First-principles data

formula, space group, system, theory, density of states N(E) averaged over approximately E_F ± 0.2 eV [states/eV per atom]
WMo8, I4/mmm, "(100) surface plane, 9.4 Å thick film", r²SCAN+SOC, 0.934